At the PBE level, orthorhombic CuFeLa4O8 (Cmmm) (+1.6% biaxial strain in the (010) plane) (remark: doubtful) shows a density of states within about 0.4 eV of the Fermi level of 0.068 states/eV per atom and a spin polarisation near the Fermi level of 40.01 %.
According to PBEsol+D3(BJ), orthorhombic Pb2Ba8AsP (Amm2) has a density of states within about 0.4 eV of the Fermi level of 0.650 states/eV per atom.
At the PBE+D3(BJ) level, trigonal Cu2AsBr (P3m1) shows a density of states within about 0.4 eV of the Fermi level of 0.413 states/eV per atom.
At the PBE level, monoclinic ordered Ta0.5Nb0.5N (Cm) (+2.4% uniaxial strain along [001]) shows a density of states within about 0.4 eV of the Fermi level of 0.130 states/eV per atom.
According to PBE, spinel Ni2CoS4 (Fd-3m) (at 12 GPa) has a density of states within about 0.4 eV of the Fermi level of 0.435 states/eV per atom.
At the PBE level, trigonal FeCu5Se6 (P3m1) shows a density of states within about 0.4 eV of the Fermi level of 0.595 states/eV per atom, a spin polarisation near the Fermi level of -22.03 % and a largest spin moment on one atom of 1.587 μB.
At the PBEsol level, monoclinic WHfIn2O7 (Cm) shows a density of states within about 0.4 eV of the Fermi level of 0.349 states/eV per atom.
According to RPBE, B2 YMg (started as CsCl type) has a density of states within about 0.4 eV of the Fermi level of 1.072 states/eV per atom, a shear modulus (Hill average) of 22.23 GPa, a Young's modulus (Hill average) of 56.16 GPa, an elastic constant C11 of 52.13 GPa, an elastic constant C12 of 33.24 GPa and an elastic constant C44 of 38.94 GPa. Measurements on it find a shear modulus of 26.8 GPa (Voigt average from measured stiffnesses), a C11 of 53.3 GPa, a C12 of 36.4 GPa and a C44 of 39 GPa.
According to PBE, monoclinic Ni7PdGe7Si (Pm) has a density of states within about 0.4 eV of the Fermi level of 0.346 states/eV per atom.
According to r2SCAN, Ta3Mo2CrN6 (C2/m) (-2.25% biaxial strain in the (001) plane, other dimensions held) has a density of states within about 0.4 eV of the Fermi level of 0.331 states/eV per atom.
At the RPBE level, trigonal Mg9ScLu2 (P-3m1) (on the lattice of Lu2ScTl9) shows a density of states within about 0.4 eV of the Fermi level of 0.854 states/eV per atom.
At the PBEsol level, orthorhombic dirhodium phosphide (Pnma) (on the lattice of Co2P) shows a density of states within about 0.4 eV of the Fermi level of 0.440 states/eV per atom.